formula	symmetry	case	method	remark	result
NH2/NH-terminated β-Si3N4(0001) (6.0 NH2 nm⁻², 6.0 NH nm⁻²)	-	band of the twist of NH2 bonded to Hf and Si (mixed with the rock of NH2 bonded to Hf and Si; the lower in wavenumber of 2 such; one mode per cell) at the reacting site after the step N-H* + N-Hf(NH2)3* → (N)2Hf(NH2)2* + NH3 (earlier: HfCl4 binds at N-H and loses Cl as HCl, then NH3 replaces the grafted group's Cl with NH2, releasing HCl (three times)), 1.5 nm² per periodic cell	GGA-PBEsol	not checked against measurements; the product may have lower forms	infrared band strength per cell for out-of-plane polarisation 91 km/mol
hafnium zirconate (HfZrO4)	Pc	Sr_Hf-V_O complex, ordered phase of the alloy, minimum-energy defect configuration at each q	HSE	the supercell may bias an open shell's anisotropy; not checked against measurements	defect level E(0/-1) − E_v, hydrostatic strain with ΔV/V₀ = -1.5% 4.244 eV; defect level E(0/-1) − E_v, hydrostatic strain with ΔV/V₀ = +1.5% 4.230 eV; CTL (0/-1) referenced to the valence band edge, -2% in-plane biaxial strain on (001) 4.300 eV; CTL (0/-1) referenced to the valence band edge, +2% in-plane biaxial strain on (001) 4.194 eV; (0/-1) charge transition level above the VBM at -1% strain under uniaxial stress along [100] 4.210 eV; (0/-1) charge transition level above the VBM at +1% strain under uniaxial stress along [100] 4.259 eV
a-In–Ga–Zn–O with cation ratio In:Ga:Zn = 5:1:3	-	O atom (bonded to 2 In and 2 Zn; 2.84 Å from the defect) at interstitial H (charge -1; as H on metal; nearest metals Zn at 1.7 Å, In at 1.9 Å, Zn at 2.6 Å, In at 3.2 Å and In at 3.3 Å)	r²SCAN	such values missed their lab check; a learned potential made the glass; usually not the lowest form at this charge; includes a lasting rearrangement of the glass	¹⁷O quadrupole coupling constant (C_Q) 2.51 MHz; η_Q 0.64
hydroxyl-covered monoclinic ZrO2(-111) with a bridging OH density of 4.5 × 10¹⁴ cm⁻²	-	C atom (bonded to H, C and N; 2.9 Å above the adsorbate-free surface's top heavy atom) of intact adsorbed imidazole, coverage 0.75 × 10¹⁴ cm⁻²	r²SCAN on r²SCAN+rVV10 geometries	-	ground-state QTAIM charge of C 0.19 e; atoms-in-molecules (AIM) charge on C with the core vacancy present and its charge counted -0.76 e; ΔN_Bader of the adsorbate (core-hole state minus ground state, overestimates charge transfer) 0.11
Y/Ta co-substituted Pca2₁ Hf0.5Zr0.5O2 (Y on 6.25% of cation sites, Ta on 6.25% of cation sites)	-	on a (001) polar-phase template at 0% epitaxial strain, in its own energetically favored orientation, one Hf14Zr14Y2Ta2O64 quasirandom configuration	r²SCAN+rVV10	not checked against measurements	shortest lattice parameter of the pseudocubic cell 5.050 Å; middle pseudocubic lattice parameter 5.073 Å; length of the longest pseudocubic cell edge 5.255 Å
α-cristobalite SiO2 (101) with silanol number α_OH = 4.9 nm⁻² (single silanols)	-	C atom (in a molecule with no bond to the surface; bonded to 3 H and N; one of 4 alike) of intact adsorbed Hf(NEtMe)4, coverage 0.61 × 10¹⁴ cm⁻²	HSE06 ΔSCF on r²SCAN+rVV10 geometries	not checked against measurements; at best metastable, as a reacted form is lower	C 1s binding-energy shift relative to gas-phase Hf(NEtMe)4 (C bonded to 3 H and N), averaged over 4 atoms of this kind 0.02 eV
a-In–Ga–Zn–O with cation ratio In:Ga:Zn = 1:3:6	-	In atom (bonded to 4 O at 2.01 to 2.11 Å), defect-free quenched configuration #7	LAK on r²SCAN geometries	such values missed their lab check, which had only other elements; a learned potential made the glass	¹¹⁵In nuclear quadrupole coupling constant (C_Q) -269 MHz
reaction CuCl* → Cu* + Cl* on Al-terminated θ-CuAl2(001) precovered with 19.2 H per nm²	-	slab cell with a surface area of 1.46 nm²	rev-vdW-DF2	this method missed its lab check on clean surfaces' barriers; the barrier may be too high, as the path starts above the reactants' lowest state; the saddle has no imaginary mode on a rigid slab; the surface itself rearranges; the layer rearranges into a higher form than its reference, and a lower one may exist; the saddle is mainly another motion than the bond's breaking	transition-state energy relative to the adsorbed reactant 0.68 eV; E_a,app (from the gas-phase reactant) -2.98 eV